Calculated properties

Calculations on orthorhombic Ti3CrCN in Amm2, #38 with PBEsol yield a magnetic moment of 0.06 Bohr magnetons per atom.

Calculations on tetragonal RbCuMnTe2 in I-4m2, #119 (+2.4% uniaxial strain along [001], other dimensions held) with r2SCAN yield a magnetic moment of 1.00 Bohr magnetons per atom.

Calculations on tetragonal SmFe2C2 in I4/mmm, #139 (-1.5% biaxial strain in the (100) plane) with v2-sregTM yield a magnetic moment of 1.03 Bohr magnetons per atom.

With HLE17, we obtain for cubic MgCoIrSn in F-43m, #216 (+3% biaxial strain in the (110) plane) a magnetic moment of 0.29 Bohr magnetons per atom.

With HSE06, we obtain for SrV10O15 in Cmce (+3% uniaxial strain along [010], other dimensions held) (remark: doubtful) a magnetic moment of 0.23 Bohr magnetons per atom.

With TASK, we obtain for tetragonal Mn2IrCo2PdGa2 in P-4m2, #115 a magnetic moment of 1.26 Bohr magnetons per atom.

Calculations on spinel Ni2GeO4 (+3% uniaxial strain along [110]) with SCAN yield a magnetic moment of 0.57 Bohr magnetons per atom.

With WC+U, we obtain for rhombohedral FrCrS2 in R-3m, #166 (spins up-up-down-down) a magnetic moment of 0.00 Bohr magnetons per atom.

With PBEsol, we obtain for Fe7Si in I4/mmm a magnetic moment of 1.70 Bohr magnetons per atom.

With PBEsol, we obtain for monoclinic Fe10SnSi in C2/m, #12 a magnetic moment of 1.67 Bohr magnetons per atom.

With SCAN, we obtain for tetragonal CrNiAl2 in P4/mmm, #123 a magnetic moment of 0.62 Bohr magnetons per atom.

Calculations on cubic CrAu3 in Pm-3m, #221 (spins up-up-down) with LDA yield a magnetic moment of 0.36 Bohr magnetons per atom.

With LDA, we obtain for orthorhombic Co3PtAl4 in Pmmm, #47 (on the lattice of Ru3PtAl4) a magnetic moment of 0.16 Bohr magnetons per atom.

With PBEsol, we obtain for trigonal BaRhTeO6 in P312, #149 a magnetic moment of 0.11 Bohr magnetons per atom.

Calculations on Pd6MnNiS8 in P2/m with BEEF-vdW yield a magnetic moment of 0.23 Bohr magnetons per atom.

With r2SCAN, we obtain for trigonal Mn2Rh3Ge in P-3m1, #164 (at 6 GPa) a magnetic moment of 1.51 Bohr magnetons per atom.